Simulation summary

Q: What does r2SCAN+rVV10 give for 1L-GaTe supported on VTe₂?
A: The unrelaxed work of separation is 0.230 J/m², the spacing is 3.84 Å, the work function of the contact is 4.82 eV and the change of vacuum level on adding the sheet is -0.102 eV.